Calculated properties

formula  system  functional  remark  E_VBM − E_VBM(wurtzite), aligned at the anions [eV]  LUMO level relative to the wurtzite phase's LUMO, aligned at the anions [eV]
B1-phase AlN with Y occupying 33.3% of cation sites  unstressed, disorder represented by a single Al32Y16N48 quasirandom cell  HSE06 on r²SCAN+rVV10 geometries  not checked against measurements  0.65  -0.37
layered hexagonal (held flat) Al0.75Sc0.25N with In on 2.08% of the cation sites  stress-free, one quasi-random Al35Sc12InN48 cell  HSE06 on r²SCAN+rVV10 geometries  not checked against measurements  1.31  -0.40
rs-Al0.75Sc0.25N doped with 8.33 cation% Zn and 8.33 anion% O  unstressed, disorder represented by a single Al32Sc12Zn4N44O4 quasirandom cell  HSE06 on r²SCAN+rVV10 geometries  not checked against measurements  0.76  -0.47
rs-Al0.67Sc0.33N doped with 4.17 cation% Ti and 4.17 anion% C  unstressed, disorder represented by a single Al30Sc16Ti2C2N46 quasirandom cell  HSE06 on r²SCAN+rVV10 geometries  not checked against measurements  0.73  -1.13
zinc blende AlN with Ca on 8.33% of the cation sites and Zr on 8.33% of the cation sites  stress-free, one quasi-random Al40Ca4Zr4N48 cell  HSE06 on r²SCAN+rVV10 geometries  not checked against measurements  0.05  -0.35
(Zn, Si) co-doped layered hexagonal Al0.75Sc0.25N with 8.33% Zn and 8.33% Si on the cation sites, layers held flat  unstressed, disorder represented by a single Al28Sc12Si4Zn4N48 quasirandom cell  HSE06 on r²SCAN+rVV10 geometries  not checked against measurements  0.69  -0.10
gallium-doped zinc blende Al0.67Sc0.33N, 33.3 at.% on the cation sublattice  unstressed, disorder represented by a single Sc16Al16Ga16N48 quasirandom cell  HSE06 on r²SCAN+rVV10 geometries  not checked against measurements  -0.20  -0.43
zinc blende AlN with Mg on 4.17% of the cation sites and V on 2.08% of the cation sites  stress-free, one quasi-random Al45Mg2VN48 cell  HSE06 on r²SCAN+rVV10 geometries  not checked against measurements  0.62  -0.06
layered hexagonal (held flat) AlN with Zn on 12.5% of the cation sites and Mo on 4.17% of the cation sites  stress-free, one quasi-random Al40Zn6Mo2N48 cell  HSE06 on r²SCAN+rVV10 geometries  not checked against measurements  0.70  0.00
B3-type AlN with cation-site occupancies of 25% Zn and 25% Hf  unstressed, disorder represented by a single Al24Zn12Hf12N48 quasirandom cell  HSE06 on r²SCAN+rVV10 geometries  not checked against measurements  -0.15  -0.71
B3-type AlN with cation-site occupancies of 8.33% Zn and 8.33% Si  unstressed, disorder represented by a single Al40Zn4Si4N48 quasirandom cell  HSE06 on r²SCAN+rVV10 geometries  not checked against measurements  0.38  -0.91
rock salt Al0.75Sc0.25N with Y on 12.5% of the cation sites  stress-free, one quasi-random Al30Sc12Y6N48 cell  HSE06 on r²SCAN+rVV10 geometries  not checked against measurements  1.10  -1.14
zinc blende AlN with Be on 4.17% of the cation sites and O on 4.17% of the anion sites  stress-free, one quasi-random Al46Be2N46O2 cell  HSE06 on r²SCAN+rVV10 geometries  not checked against measurements  -0.15  -1.26
rs-GaN doped with 8.33 cation% Be and 8.33 anion% O  unstressed, disorder represented by a single Ga44Be4N44O4 quasirandom cell  HSE06 on r²SCAN+rVV10 geometries  not checked against measurements  0.25  -0.91
(Be, Hf) co-doped layered hexagonal AlN with 4.17% Be and 4.17% Hf on the cation sites, layers held flat  unstressed, disorder represented by a single Al44Be2Hf2N48 quasirandom cell  HSE06 on r²SCAN+rVV10 geometries  not checked against measurements  1.17  0.15
B3-type GaN with cation-site occupancies of 12.5% Mg and 12.5% Si  unstressed, disorder represented by a single Ga36Mg6Si6N48 quasirandom cell  HSE06 on r²SCAN+rVV10 geometries  not checked against measurements  -0.29  -0.09
(Ca, Ta) co-doped layered hexagonal GaN with 8.33% Ca and 4.17% Ta on the cation sites, layers held flat  unstressed, disorder represented by a single Ga42Ca4Ta2N48 quasirandom cell  HSE06 on r²SCAN+rVV10 geometries  not checked against measurements  0.30  0.00
Mg/Hf co-doped rocksalt GaN with 16.7% Mg and 16.7% Hf on the cation sites  unstressed, disorder represented by a single Ga32Mg8Hf8N48 quasirandom cell  HSE06 on r²SCAN+rVV10 geometries  not checked against measurements  -0.05  0.10
(Zn, Zr) co-doped layered hexagonal GaN with 25% Zn and 25% Zr on the cation sites, layers held flat  unstressed, disorder represented by a single Ga24Zn12Zr12N48 quasirandom cell  HSE06 on r²SCAN+rVV10 geometries  not checked against measurements  0.41  -0.03
layered hexagonal GaN alloyed with Dy (33.3% of the cation sublattice), flat layers imposed  unstressed, disorder represented by a single Ga32Dy16N48 quasirandom cell  HSE06 on r²SCAN+rVV10 geometries  not checked against measurements; 4f levels left out  0.75  -0.10
rs-AlN doped with 2.08 cation% Zn and 2.08 anion% O  unstressed, disorder represented by a single Al47ZnN47O quasirandom cell  HSE06 on r²SCAN+rVV10 geometries  not checked against measurements  0.75  1.37
B1-phase GaN with In occupying 33.3% of cation sites  unstressed, disorder represented by a single Ga32In16N48 quasirandom cell  HSE06 on r²SCAN+rVV10 geometries  not checked against measurements  0.19  0.17
rock salt AlN with La on 8.33% of the cation sites  stress-free, one quasi-random Al44La4N48 cell  HSE06 on r²SCAN+rVV10 geometries  not checked against measurements  0.00  -0.08
hexagonal GaN (layered, basal planes fixed flat) with 6.25% Zn cation-site occupancy and a compensating N-site vacancy fraction of 2.08%  unstressed, disorder represented by a single Ga45Zn3N47 quasirandom cell  HSE06 on r²SCAN+rVV10 geometries  not checked against measurements  0.42  0.18